Compound & Case & Functional & Remark & ¹¹⁵In NMR quadrupolar coupling parameter C_Q [MHz] & η (EFG) \\
\hline
a-InGaZnO₄ (cooling rate 270 K/ps) & In atom (bonded to 6 O; 3.98 Å from the defect) at an O vacancy holding two H (charge +2; as one H on metal and a hydroxyl; the missing O was bonded to 2 In and 2 Zn; nearest metals Zn at 1.7 Å, Zn at 1.9 Å, In at 2.9 Å, In at 3.4 Å and Ga at 3.5 Å) & r2SCAN meta-GGA & such values missed their lab check, which had only other elements; a learned potential made the glass; includes a lasting rearrangement of the glass & 268 & 0.72 \\